Calculated properties

transition-state theory on HSE06-D3(BJ)//r2SCAN+rVV10 gives the reaction Mo(CO)6 → Mo(CO)5* + CO at a full inhibitor layer of butyltrihydroxysilane (bound by Si(nBu)(OH)3 + H* → SiC4H11O2* + H2O; 2.8 per nm²) on a-SiO<sub>2</sub> (4.1 OH/nm²) (supercell area 1.45 nm², p<sub>gas</sub> = 10 Pa) (remark: not checked against measurements; from a constrained structure, not a true saddle; one patch of a glass that a learned potential made; the slab has a lower form; with estimated vibrations) a log10 of the net rate per site in s⁻¹, ignoring competing reactions (150 °C) of -17.0, a log10 of the net rate per site in s⁻¹, ignoring competing reactions (250 °C) of -13.5 and a log10 of the net rate per site in s⁻¹, ignoring competing reactions (350 °C) of -11.1.